Calculations on Bi2FeO6Ru (No. 146) (uniaxial strain ∥ [0001]: +1.6%) with DFT (r2SCAN) yield a density of states within about 0.2 eV of the Fermi level of 0.593 states/eV per atom, a spin polarisation near the Fermi level of 11.58 % and a largest spin moment on one atom of 3.933 μB.